We ran r2SCAN on MgRu2ZnSi2 in P-4m2 and found that its modulus of rigidity is 110 GPa and its E-modulus is 273 GPa. In the lab, ZrO2 (baddeleyite, P21/c) shows a shear modulus of 97 GPa. In the lab, ZrO2 (phase not stated) shows a Young's modulus of 200 GPa (ceramic, in tension). When anatase-type zirconia is calculated with PBEsol, the modulus of rigidity is 37 GPa and the E-modulus is 103 GPa. We ran HSE06 on LaIn2GaN4 in No. 121 and found that its calculated energy band gap is 1.56 eV. When Zn3Ti2GeN6 in Cm is calculated with r2SCAN, the calculated smallest direct gap is 2.39 eV and the calculated band gap in the presence of spin-orbit coupling is 2.21 eV. When CsSn7Se8S6 in No. 148 is calculated with r2SCAN+rVV10, the total magnetic moment per atom is 0.00 μ_B/atom. When HgPt17S36 in P-3m1 is calculated with HSE06+D3, the ΔH_f is -0.37 eV per atom. We ran HSE06 on tribarium silicate in No. 140 and found that its calculated smallest direct gap is 5.04 eV. We ran r2SCAN+U on Ca8Ni15SiO24(O2)8 in No. 6 and found that its cell volume per atom is 12.8 Å³/atom. When LaYAl2O6 in No. 11 is calculated with r2SCAN, the total magnetic moment per atom is 0.00 μ_B/atom. When FeSc4V3O16 in No. 115 is calculated with r2SCAN+U, the highest magnetic moment on any atom is 2.32 μ_B, the magnetisation μ_0M is 0.00 T and the energy change from FM to the most stable non-FM ordering is -2 meV per magnetic atom. We ran r2SCAN on Pb2ZnSi2O7 in No. 70 and found that its crystal density is 6.36 g/cc, its energy relative to competing phases is 10 meV per atom and its cohesion energy is 5.27 eV per atom. When AsSe2 in No. 5 is calculated with G₀W₀@r2SCAN (with r2SCAN's spin-orbit coupling added), the calculated lowest direct energy gap at the G0W0 level including spin–orbit interaction is 1.95 eV and the calculated direct QP gap minus fundamental QP gap (G_0W_0, SOC included) is 0.10 eV. We ran HSE06 on ZrTiFeNiSb2 in R3m and found that its calculated energy band gap is 1.51 eV. When thallium metavanadate(110) surface in No. 57 is calculated with r2SCAN+rVV10, the E_surf is 0.43 J/m^2. We ran HSE06+D3 on (NO2)8(ClF6)(PF6)7 in Cmmm and found that its ΔH_f is -1.71 eV per atom. We ran r2SCAN on Zr6In2C3Bi4(001) surface in No. 12 (remark: on (001), next to Bi and In) and found that its r2SCAN H2(g) dissociative chemisorption barrier is 1.21 eV, its DFT-r2SCAN transition-state energy for bond cleavage in H2 is 1.21 eV and its r2SCAN energy of H2 fragments coadsorbed on neighboring sites is 1.03 eV.